{"compound": "isolated molybdenum atom on a free-standing hexagonal BN monolayer with a divacancy", "system": "at its final position after adsorption", "method": "r2SCAN+rVV10", "net atomic charge of Mo from Bader analysis [e]": 1.14, "Mo magnetic moment (Hirshfeld) [μ_B]": 1.85, "net spin moment [μ_B]": 2, "nearest-neighbor Mo–N distance [Å]": 2.00, "nearest-neighbor Mo–B distance [Å]": 2.25}
{"compound": "zinc-blende InP", "space_group": "F4̄3m", "system": "carbon substituting for indium", "method": "DD-RSH-CAM", "remark": "a charge may not be stable; this method missed its lab check", "lowest thermodynamically stable charge state [e]": -1}
{"compound": "CuAu-I ordered InGaAs₂", "space_group": "P4̄m2", "system": "silicon–hydrogen complex (Si_{In}–Hᵢ), atomically ordered alloy, global-minimum geometry for each charge state q", "method": "r2SCAN meta-GGA", "remark": "the pair may not be bound; not checked against measurements", "trace of the relaxation volume tensor for q = +2, E_F at the VBM [Å^3]": 3.7, "defect relaxation volume in charge state +2 at E_F = E_CBM [Å^3]": 34.4, "dE_f/dε_∥ ((001) biaxial strain, tension positive, charge state +2, E_F = E_VBM) [meV/%]": -102, "min ∂E_form/∂ε for uniaxial stress along tetragonal [100], tension positive, minimum taken over orientations, charge state q = +2, ε_F = VBM [meV/%]": -67, "upper limit over orientations of the formation energy vs. tensile strain slope, [100] uniaxial stress in the tetragonal setting, charge +2, Fermi energy at the valence band edge [meV/%]": -34}
{"compound": "wurtzite ZnO", "system": "phosphorus substituting for oxygen, charge -1, defect conc. 1E20 cm-3, w/o free-carrier scattering", "method": "r2SCAN + T-matrix and Boltzmann transport", "remark": "this method missed its lab check on dopants that give free carriers; the defect's scattering is probably a little low; the change in the bonds probably reaches beyond the atoms calculated", "mean inverse phonon lifetime at 1.5 THz from defect-induced force-constant changes alone [ns⁻¹]": 3.6, "mean inverse phonon lifetime at 2 THz from defect-induced force-constant changes alone [ns⁻¹]": 18, "mean inverse phonon lifetime at 3 THz from defect-induced force-constant changes alone [ns⁻¹]": 47, "mean inverse phonon lifetime at 4 THz from defect-induced force-constant changes alone [ns⁻¹]": 46}
{"compound": "the gas-phase addition MoO2I2 + NH3 → MoO(NH2)(OH)I2", "method": "ωB97M-V//ωB97X-D3(BJ)", "remark": "not checked against measurements", "H(TS) − H(separated reactants) at 298 K on the singlet (S = 0) surface [kJ/mol]": 98.0}
{"compound": "dissociation of cyclo[CH(SiI₂)CHCHCHCH]* into cyclo[CH(SiI)CHCHCHCH]* and I* on the Si-terminated (011) surface of MnP-type RhSi (axes b < a < c)", "method": "r2SCAN+rVV10//rev-vdW-DF2", "remark": "not checked against measurements", "reaction energy with each species adsorbed separately [eV]": 0.16}
{"compound": "two-step (AB) thermal ALD of Ru on single-crystal Ru(101̄5), A = RuO₄, B = N₂H₄", "system": "doses: 10 Pa for 2 s then 100 Pa for 10 s, with 5 s purges", "method": "a mean-field microkinetic model on rev-vdW-DF2 (worse than guessing on published processes)", "remark": "this model missed its lab check; every site acts as a step edge in the model; rests on which adsorbates are assumed to crowd each other; the precursor may go on decomposing, so the real window may end far lower; the film may be impure", "lowest deposition temperature within the ALD window, scanned from 50 to 400 °C [°C]": 200, "upper temperature limit of the ALD window (scanned from 50 to 400 °C) [°C]": 400}
{"compound": "Ta_5 cluster adsorbed on W(110)", "system": "without surface reaction", "method": "r2SCAN+rVV10", "remark": "this method missed its lab check", "energy of the heaped or upright form less the flat-lying form [eV]": 1.67}
{"compound": "the gas-phase dissociative electron attachment e⁻ + 1-C4H8 → C2H5 + C2H3⁻", "system": "parent molecule: 1-butene", "method": "r2SCAN-D4//ωB97X-D3(BJ)", "remark": "not checked against measurements", "thermodynamic threshold energy at 0 K [eV]": 3.39}
{"compound": "Langmuir–Hinshelwood step cyclo[CCH₂CH₂CHCHCH₂CH₂CH](a) + O(a) → cyclo[CCH₂CH₂CHCHCHCH₂CH](a) + OH(a) over Rh(211)", "method": "r2SCAN+rVV10//rev-vdW-DF2", "remark": "not checked against measurements; the slab's lower magnetic state isn't used", "reaction energy with each species adsorbed separately [eV]": -0.46}
{"compound": "Al-terminated C15 Al2Y(111) with a flat, clean surface", "system": "as-cut d_12 = 1.70 Å, second layer (Y), 1x1 surface unit cell", "method": "r2SCAN meta-GGA", "Δd_12 [%]": -15.6}
{"compound": "La₇Os₄C₉", "space_group": "C2/m", "system": "crystal structure from r²SCAN, cell edges b, c, a in order of increasing length", "method": "HSE06 hybrid DFT", "average Fermi velocity [×10⁵ m/s]": 2.82}
{"compound": "gas-phase reaction Ir(C5Me5)(chd) + H2 → IrH(chd) + C5Me5H", "system": "chd: 1,3-cyclohexadiene", "method": "ωB97M(2)//PBE0-D3(BJ)", "remark": "not checked against measurements; the saddle lies below the separated products; oxidative addition wasn't searched", "Δ‡H (one step, 298 K, from separated reactants) [kJ/mol]": 160.7}
{"compound": "Langmuir–Hinshelwood step cyclo[C(CH₂CH₃)(O)CCHCHCHCH](a) + O(a) → cyclo[C(CH₂CH₃)(O)CCCHCHCH](a) + OH(a) over Mo(321)", "method": "rev-vdW-DF2", "length of the breaking C-H bond in the transition state [Å]": 1.50, "H-O bond length in the transition state (forming bond) [Å]": 1.29, "abs(ν_imag) at the TS, rigid slab [cm^-1]": 1514, "net charge on the adsorbate at the saddle point (Bader partitioning) [e]": -3.00, "ZPE correction to E_a,fwd [eV]": -0.19}
{"compound": "wurtzite AlN co-doped with Mg (4.17% of cation sites) and Zr (4.17% of cation sites)", "system": "cell and ions relaxed to zero stress, one Al₄₄Mg₂Zr₂N₄₈ SQS cell, single ferroelectric domain", "method": "DFT-LDA", "remark": "the same calculation in r2SCAN+rVV10 missed its lab check", "piezoelectric charge coefficient (d33) [pm/V]": 8.1, "piezoelectric charge coefficient (d31) [pm/V]": -3.2, "piezoelectric charge coefficient (d15) [pm/V]": -3.4, "clamped-film piezoelectric coefficient d33,f along c [pm/V]": 5.76}
{"compound": "methanol on clean Al(111)", "system": "associative (non-dissociative) adsorption at 0.91 nm⁻²", "method": "vdW-DF2", "shortest O(adsorbate)-Al(surface) bond length [Å]": 2.17}
{"compound": "TaN", "space_group": "Fm3̄m", "system": "tensile loading in the [110] direction, uniaxial stress state", "method": "r2SCAN meta-GGA", "remark": "not checked against measurements; in r2SCAN the structure is unstable, or nearly so, even before it's strained; earlier instabilities weren't tested", "ε_eng at peak tensile stress [%]": 6.9}
{"compound": "isolated Cu⁰–In⁰ atom pair", "system": "lowest state found, impact parameter b = 0, vs. E_cm", "method": "scalar-relativistic CCSD(T)", "remark": "not checked against measurements; less sure, as one determinant describes the pair poorly", "minimum internuclear distance at a collision energy of 100 eV [Å]": 1.103}
{"compound": "hexagonal La₂O₃", "system": "tin diffusing interstitially, path: the lowest for long-range travel within one plane, charge +4", "method": "r2SCAN meta-GGA", "remark": "a rival form or path lies close; it may have changed its form; not checked against measurements", "hopping barrier for (001) biaxial strain of +2% [eV]": 1.650}
{"compound": "gas-phase reaction Ti(NHMe)(NMe2)3 → TiH(NMe2)3 + HN=CH2", "method": "PBE0-D3(BJ)", "remark": "not checked against measurements", "enthalpy of activation, ΔH‡, at T = 298 K for one step [kJ/mol]": 215.6, "molar entropy of activation for one step at 298 K and 1 bar [J/(mol K)]": -21}
{"compound": "gas-phase reaction BiH3 → BiH + H2", "method": "ωB97M(2)//PBE0-D3(BJ)", "remark": "not checked against measurements; spin-orbit coupling is treated only roughly", "reaction enthalpy at 298 K [kJ/mol]": 17.3}
{"compound": "ZnInGaO4", "space_group": "R3m", "system": "Fe on Ga's site, ordered model, charge +1, 4 unpaired electrons, no free-carrier scattering, 1e20 defects/cm³, 300 K, relaxation-time approximation", "method": "r2SCAN + T-matrix and Boltzmann transport", "remark": "this method missed its lab check on dopants that give free carriers; the defect's scattering is probably a little low; leaves out scattering by the defect's spin or reorientation; the change in the bonds probably reaches beyond the atoms calculated; the real, disordered material conducts heat much less well", "vibrational frequency below which modes carry 50% of the phonon heat flux [THz]": 1.7, "phonon mean free path (MFP) at which cumulative κ reaches 50% of the total [nm]": 190}
{"compound": "SiCl₂N(CH₃)₂ on Ni/Si-terminated NiSi(111)", "method": "r2SCAN+rVV10//rev-vdW-DF2", "remark": "the same calculation in rev-vdW-DF2 missed its lab check", "formation energy relative to CH₄(g), NH₃(g), SiH₄(g), HCl(g) and H₂(g) [eV]": -2.05}
{"compound": "HF/MgO(100) adsorption system with a bare substrate", "system": "coverage 0.71 per nm², reacted: split into F (on Mg) and H (on O), 1 F-H bond opened", "method": "ωB97M-V//r2SCAN+rVV10", "remark": "not checked against measurements", "reactive adsorption energy E_ads vs. gas-phase adsorbate (more negative = stronger binding) [eV]": -1.02}
{"compound": "In₂O₃ with an amorphous structure", "system": "O atom (bonded to 4 In; 3.80 Å from the defect) (the higher in coupling of 2 such) at interstitial H (charge -1; as a hydroxyl; nearest metals In at 2.9 Å, In at 2.9 Å, In at 2.9 Å, In at 3.0 Å and In at 3.0 Å)", "method": "LAK on r2SCAN geometries", "remark": "such values missed their lab check; a learned potential made the glass; it may ionize in a larger cell; metals trap two of the electrons, and in HSE06 such forms are almost never as stable as charge +1; includes a lasting rearrangement of the glass", "C_Q (e²qQ/h) of ¹⁷O [MHz]": 1.02}
{"compound": "polar dissociation of an isolated AsO₂H molecule by electron impact to isomerized As(O)H⁺ and O⁻", "method": "r2SCAN-D4//ωB97X-D3(BJ)", "remark": "not checked against measurements", "thermodynamic threshold energy at 0 K [eV]": 10.53}
{"compound": "Mg-substituted m-phase Hf₀.₅Zr₀.₅O₂ (P21/c) with a Mg cation fraction of 9.38% and a compensating O-vacancy fraction of 4.69%", "system": "relaxed lattice parameters and positions (zero stress), one Zr₁₅Hf₁₄Mg₃O₆₁ SQS, no configurational averaging", "method": "DFT-LDA", "remark": "not checked against measurements", "relative energy (polar Pca2_1 phase = 0) [meV per formula unit]": -37.0}
{"compound": "gaseous Co(CH3O)(CO)3", "method": "ωB97X-D3(BJ)", "magnitude of the dipole moment [D]": 1.92}
{"compound": "4H-SiC", "space_group": "P63mc", "system": "Ti migration by the interstitial mechanism, path: the lowest for long-range travel within one plane, charge +2", "method": "r2SCAN meta-GGA", "remark": "the supercell may bias an open shell's anisotropy; not checked against measurements", "diffusion barrier at -1.5% volume change under isotropic (hydrostatic) strain [eV]": 3.121, "diffusion barrier at +1.5% volume change under isotropic (hydrostatic) strain [eV]": 2.986, "hopping barrier for (001) biaxial strain of -2% [eV]": 2.776, "hopping barrier for (001) biaxial strain of +2% [eV]": 3.218, "diffusion barrier for the most favourable orientation under uniaxial [100] loading, strain -1% [eV]": 2.957, "diffusion barrier for the most favourable orientation under uniaxial [100] loading, strain +1% [eV]": 3.059}
{"compound": "gaseous CdI", "system": "name: cadmium monoiodide", "method": "binary-encounter-Bethe (BEB) theory on Hartree-Fock orbitals with an ωB97M-V threshold", "remark": "not checked against measurements", "total electron-impact ionization cross section at 10 eV [Å²]": 0.505, "total electron-impact ionization cross section at 12 eV [Å²]": 1.87, "total electron-impact ionization cross section at 15 eV [Å²]": 3.84, "total electron-impact ionization cross section at 20 eV [Å²]": 6.04, "total electron-impact ionization cross section at 30 eV [Å²]": 8.52, "total electron-impact ionization cross section at 50 eV [Å²]": 9.96}
{"compound": "Rh(PF₃)(g) dissociating to Rh(g) and PF₃(g)", "method": "B2GP-PLYP-D3(BJ)//ωB97X-D3(BJ)", "remark": "not checked against measurements; a ground state's spin is unsure; an atom's spin-orbit lowering may be too small", "D_0 [eV]": 2.38}
{"compound": "the aqueous equilibrium [Hf(OH)3(H2O)4]⁺ ⇌ [Hf(OH)4(H2O)2] + H2O + H⁺", "method": "ωB97M-V/SMD//B3LYP-D4 with 12 explicit outer waters", "remark": "this method missed its lab check; the method's mean absolute error on like measurements is 1.6 log units", "acid dissociation exponent at 25 °C": 6.0, "standard Gibbs energy of reaction (Δ_rG°) at 25 °C [kJ/mol]": 34.3}